Al(CH2CHCH2)Cl2 on the Al/Ir-terminated (110) surface of IrAl; rev-vdW-DF2; shortest adsorbate-to-substrate Al–Ir bond distance 2.48 Å; minimum Al(ads)-Al(surf) bond distance 2.89 Å; shortest adsorbate-to-substrate C–Ir bond distance 2.21 Å; shortest adsorbate-to-substrate Cl–Ir bond distance 2.52 Å; Al-C bond length of the adsorbed species 2.05 Å; d_max(C-C) within the adsorbate 1.51 Å